4H-SiC, native carbon interstitial complexed with hydrogen at an interstitial site (C_i–H_i), 4H polytype, charge 0, spin 1/2, about Cs symmetry, nucleus: Si with 4 C at 1.78 to 1.90 Å, 1.78 Å from the atom with the most spin / r2SCAN on HSE06 geometries (remark: the isotropic part lacks core polarization) / isotropic HFCC of ²⁹Si 29.8 MHz / ²⁹Si anisotropic hyperfine parameter b (with A∥ = a + 2b) -1.67 MHz